1. 2H-MoTe₂ (P63/mmc) substitutionally doped with silicon to 5.4×10²⁰ cm⁻³ (2.08% of the tellurium sites), neutral dopants periodically arranged in the layered bulk, cell fixed to the undoped r2SCAN+rVV10 one, spin-orbit interaction omitted: HSE06 on r2SCAN+rVV10 geometries (remark: not checked against measurements) valence-band velocity renormalisation factor relative to the pristine band, unfolded, at one hole per dopant 0.77, unfolded valence-band spectral weight retained at the filling level for one hole per dopant atom 79 %, percentage of valence-band character on Si at the hole Fermi level for one hole per dopant 0.4 %, fraction of undoped valence-band states on the atom that the dopant replaces, at E_F for one hole per dopant 0.6 %
2. baddeleyite (zirconium(IV) oxide), Se_O, O site with Zr coordination number 3 and average bond distance 2.09 Å, supercell moment 1 μB for charge +3, 0 μB for charge +2: DD-r2SCAN (remark: it has rearranged away from the named sites; one charge is never the lowest (negative U); such values missed their lab check) Franck–Condon relaxation energy in charge state +3 after a vertical transition from charge state +2 0.98 eV, mean number of phonons emitted (Huang–Rhys factor) on relaxing in charge state +3 from the charge +2 geometry 25, ħω_eff, charge state q = +3, along the +3/+2 configuration coordinate 33 meV, Franck–Condon relaxation energy in charge state +2 after a vertical transition from charge state +3 1.07 eV, mean number of phonons emitted (Huang–Rhys factor) on relaxing in charge state +2 from the charge +3 geometry 28, ħω_eff, charge state q = +2, along the +3/+2 configuration coordinate 33 meV